Computed values

reaction CH3C(CH2)C(CH3)CH3* → dmbd* + H* on Ru(0001), dmbd: 2,3-dimethylbutadiene
functional: rev-vdW-DF2
remark: this method missed its lab check
E_TS − E_IS, with the adsorbed reactant as initial state: 0.24 eV

the reaction cyclo[C(CH2CH3)CH2CH2CH2CH]* → cyclo[C(CH2CH3)CH2CH2CHCH]* + H* on Rh(211)
functional: RPBE//rev-vdW-DF2
E_TS − E_IS, with the adsorbed reactant as initial state: 0.36 eV
E_TS − E(gas-phase reactant): -0.10 eV